Calculated properties

(-111) surface of monoclinic HfO2, hydroxylated with 2.3 terminal and 2.3 bridging OH groups per nm², after exchange of OH for F at 3.1 per nm², recoil ejection of HfF2 from the surface, HfF2 (bridging ligands included) given a 17.37 eV kick normal to and out of the surface, 5 Hf-O and 1 F-Hf bonds to the surface, Hf lying 1.85 Å below the top atom, 1.31 nm² lateral cell, 0 K, one MD run | r²SCAN molecular dynamics (remark: may be off, as the trajectory didn't conserve energy well) | net potential-energy increase ΔEp after 155.8 fs: 12.51 eV | net potential-energy increase ΔEp after 205.3 fs: 13.03 eV | net potential-energy increase ΔEp after 263.8 fs: 13.39 eV
rearranged form of fluorinated α-Al2O3(1-102), with terminal F and bridging F, after replacing 2.5 O per nm² by 2 F each, reaction O(surface) + F2(g) → 2 F(surface) + 1/2 O2(g), simulation cell with a 1.22 nm² cross-section parallel to the surface | HSE06//r²SCAN+rVV10 (remark: not checked against measurements; a rebuilt layer, which a real surface needn't reach) | integral reaction energy at this coverage, averaged from zero coverage: -4.76 eV
gas-phase conversion of RuCl3I to RuCl2I2 via protonolysis by HI with release of HCl | r²SCAN-D4//ωB97X-D3(BJ) (remark: the same calculation in ωB97M-V missed its lab check on transition metals' reaction enthalpies; a ground state's spin is unsure) | ΔH_rxn at 298 K: -36.4 kJ mol⁻¹
vapor-phase conversion of GaF3 and GeH4 into GaHF2 and GeH3F by exchange of ligands | CCSD(T)//ωB97X-D3(BJ) (remark: not checked against measurements; its basis overbinds saddles with such heavy atoms, so the barrier is probably too low) | ΔH‡(298 K) relative to separated reactants on the singlet surface: 30.0 kJ mol⁻¹